First-principles data

amorphous InGaZnO4 with a low mass density of 4.75 g cm⁻³, Ga atom (bonded to 4 O; 3.92 Å from the defect) at an O vacancy holding one H (charge +1; as H on metal; the missing O was bonded to 1 In, 1 Ga and 1 Zn; nearest metals Zn at 1.8 Å, Ga at 2.2 Å, In at 2.2 Å, Ga at 3.2 Å and Zn at 3.7 Å) / LAK on r2SCAN geometries (remark: such values missed their lab check; a learned potential made the glass) / gallium-71 quadrupolar coupling C_Q: 29.5 MHz